Calculated properties

With PBEsol, we obtain for Na2MgCuF6 [#146] a net moment of 0.1 μB/atom.